Simulation summary

PBEsol+DMFT predicts that CoPt2Al4 intermetallic (space group R-3m) has a largest lasting moment of a d shell in the paramagnet of 0.091 μB, a largest instantaneous moment of a d shell of 1.356 μB and a mass enhancement of the quasiparticles of 1.131.
r2SCAN predicts that ordered Sn0.5Si0.5O2 (space group Cmmm) (biaxially strained by -3% in the (001) plane) has a lattice constant a of 6.067 Å, a lattice constant b of 6.234 Å, a lattice constant c of 3.016 Å, a density of 6.138 g/cm³, a mean distance to the nearest neighbour of 1.809 Å and a shortest distance from Sn to its first shell of neighbours of 2.004 Å.
PBEsol gives SnCd3Te4 (tin cadmium telluride) (space group I-42m) a mean electron mass of 0.24 m_e.
Experimentally, Ag2HgSnS4 (wurtzite-stannite, Pmn21) has a band gap of 1.32 eV. r2SCAN predicts that Ag2HgSnS4 (silver mercury tin sulfide) (space group I-42m) has a calculated band gap of 0.30 eV.